Simulation summary

crystal, symmetry, method, calculated energy gap [eV]
Fe2MnPt, #225, DFT (PBEsol), 0.00
Sc2S2Se, #166, LDA (VWN), 1.60